First-principles data

Task: estimate the PBEsol result for BaSnZrTiO6 (F-43m) (remark: doubtful).
Answer: mean electron effective mass 0.63 electron masses

Q: What does PBE give for YSc4GaN6 (C2) (remark: doubtful)?
A: The mean electron effective mass is 0.30 electron masses.

Q: What does WC give for orthorhombic PbSrHf2O6 (Pmm2) (remark: doubtful)?
A: The mean electron effective mass is 1.07 electron masses.

Task: estimate the rVV10 result for trigonal Se (P3121) (+3% biaxial strain in the (0001) plane).
Answer: mean electron effective mass 0.17 electron masses

Q: What does PBE give for monoclinic SnGeSi2O8 (C2) ((100) plane strained biaxially by -1.2%)?
A: The mean electron effective mass is 0.63 electron masses.

Task: estimate the r2SCAN result for brannerite-type ThTi2O6 (+3% [001] uniaxial strain, lateral dimensions fixed) (remark: doubtful).
Answer: mean electron effective mass 1.98 electron masses

Q: What does BLYP+U give for monoclinic Y2SnSiO7 (Cm)?
A: The mean electron effective mass is 0.55 electron masses.

Q: What does r2SCAN give for hexagonal GaTaC2 (P63mc)?
A: The mean electron effective mass is 0.56 electron masses.

Task: estimate the PBE result for orthorhombic Pb4Sn2P2O13 (Imm2).
Answer: mean electron effective mass 0.22 electron masses

Q: What does PBE give for Lu2ScAlO6 (I4/m)?
A: The mean electron effective mass is 0.92 electron masses.

Q: What does r2SCAN give for hexagonal Y3CCl5 (P-62m) (remark: doubtful)?
A: The mean electron effective mass is 0.47 electron masses.

Q: What does GFN1-xTB (tight binding) give for a 2D sheet of MoSe2 (biaxial in-plane strain ε = +0.75%)?
A: The mean electron effective mass is 0.58 electron masses.

Task: estimate the PBEsol result for rhombohedral CdZnSn2O6 (R3).
Answer: mean electron effective mass 0.16 electron masses

Q: What does PBE give for HfZr2TiO8 (I-4)?
A: The mean electron effective mass is 2.72 electron masses.

Task: estimate the RPBE result for tetragonal ScSi2NbO8 (I-4m2) ((001) plane strained biaxially by +1.2%) (remark: doubtful).
Answer: mean electron effective mass 2.15 electron masses

Q: What does PBEsol give for monoclinic In2GeHfO7 (Cm) (+3% biaxial (001) strain at constant perpendicular cell length)?
A: The mean electron effective mass is 0.35 electron masses.

Q: What does PBEsol give for trigonal InAlPAs (P3m1)?
A: The mean electron effective mass is 0.09 electron masses.

Q: What does r2SCAN give for ScLuO3 (R3)?
A: The mean electron effective mass is 3.87 electron masses.

Task: estimate the r2SCAN+D3(BJ) result for PbHgS2 (R3m).
Answer: mean electron effective mass 0.24 electron masses

Task: estimate the GLLB-SC result for cubic Sr2InVO6 (Fm-3m) (shear strain of +2.25% between the [110] and [001] directions) (remark: doubtful).
Answer: mean electron effective mass 3.12 electron masses

Q: What does r2SCAN+rVV10 give for rhombohedral LaGaB2O6 (R3)?
A: The mean electron effective mass is 0.65 electron masses.

Q: What does PBEsol give for monoclinic Al2TaNbO8 (Cm)?
A: The mean electron effective mass is 1.44 electron masses.

Task: estimate the r2SCAN result for monoclinic ZnCdIn4Se8 (C2) (+0.5% [001] uniaxial strain).
Answer: mean electron effective mass 0.15 electron masses

Task: estimate the rSCAN result for a 2D sheet of TiSn3S8.
Answer: mean electron effective mass 0.46 electron masses